Simulation summary

| Crystal | Space group | System | Functional | Specific surface energy [J/m^2] |
|---|---|---|---|---|
| monoclinic Zn2I5Cl(11-1) slab | C2, monoclinic | - | r2SCAN | 0.12 |
| orthorhombic MgAlSbTe(320) slab | Pna21, orthorhombic | - | r2SCAN | 0.37 |
| LiPtGa | P-3m1 | (0001) surface | PBEsol | 1.03 |
| monoclinic Cd2Ge2As3P(11-1) slab | C2, monoclinic | - | r2SCAN+rVV10 | 0.74 |
| tetragonal Ni3CdZn2Al12(110) slab | I4/mcm, tetragonal | non-spin-polarized | r2SCAN | 1.13 |
| orthorhombic Ti2Sn3O10(100) slab | Cmm2, orthorhombic | - | r2SCAN | 1.05 |
| YBe3O3F3 | R3 | (01-12) surface | r2SCAN | 0.81 |
| trigonal PaU3MoRe(0001) slab | P3m1, trigonal | - | r2SCAN+rVV10 | 2.43 |
| tetragonal ZrNb7(104) slab | P4/mmm, tetragonal | - | r2SCAN | 2.10 |
| monoclinic Mg2HgSe3(101) slab | Cc, monoclinic | - | r2SCAN+rVV10 | 0.52 |
| hexagonal ScMg4Al3B16(10-18) slab | P6/mmm, hexagonal | - | r2SCAN | 2.15 |
| CuReO4 | Cmcm | (112) surface | r2SCAN+U | 0.19 |